DFT results

Within LAK, trigonal Ga₄N₂AsSb [P3m1, #156] is found to have a formation energy per atom of -0.1 eV/atom.
Within SevenNet-0 (machine-learned potential), tetragonal AgAlSiSe₄ [I-4, #82] is found to have a formation energy per atom of -0.5 eV/atom.
Within GGA-PBEsol, orthorhombic TiRu₄Al₃ [Cmcm, #63] (remark: doubtful: it relaxed to a cell whose proportions differ from the given one's by over 8%) is found to have a formation energy per atom of -0.7 eV/atom.
Within HSE, monoclinic La₂RhPdB₂N₂ [C2, #5] (remark: doubtful: it includes the strain energy of another functional's geometry) is found to have a formation energy per atom of -1.2 eV/atom.
Within r2SCAN+SOC, hexagonal Hf₃Pd₂In₃ [P-62m, #189] is found to have a formation energy per atom of -0.5 eV/atom.
tetragonal Ta₃TiV₂Pt₂ [I4mm, #107] was studied in MACE-MPA-0 (machine-learned potential), where its formation energy per atom equals -0.4 eV/atom.
trigonal Ni₂AgIn₂ [P3m1, #156] was studied in HSE, where its formation energy per atom equals -0.1 eV/atom.
Within GGA-PBEsol, In5GaP5Sb [Pmm2] is found to have a formation energy per atom of -0.2 eV/atom.
Within r²SCAN, tetragonal Au₈Li [I4/mmm, #139] is found to have a formation energy per atom of -0.2 eV/atom.
monoclinic Fe₂As₂O₇ [P2₁/c, #14] was studied in GGA-PBEsol, where its formation energy per atom equals -1.1 eV/atom.
Within HSE, tetragonal ScTaN₂O [P4mm, #99] is found to have a formation energy per atom of -1.9 eV/atom.
Within PET-OMat-S (machine-learned potential), rhombohedral Ba₂Pd₆GaAs [R-3m, #166] is found to have a formation energy per atom of -0.6 eV/atom.
Within LDA, tetragonal Sr₂CoPd₃Ge₄ [P-4m2, #115] (remark: doubtful: it includes the strain energy of another functional's geometry) is found to have a formation energy per atom of -0.6 eV/atom.
CaLaY2Te4 [P2/m] was studied in PET-OMAD-S (machine-learned potential), where its formation energy per atom equals -1.5 eV/atom.
tetragonal Ba₃GeS₄ [P4/mmm, #123] was studied in PET-OMat-S (machine-learned potential), where its formation energy per atom equals -1.5 eV/atom.
Within MACE-MPA-0 (machine-learned potential), monoclinic Ba₂TlNbO₆ [C2/m, #12] is found to have a formation energy per atom of -2.5 eV/atom.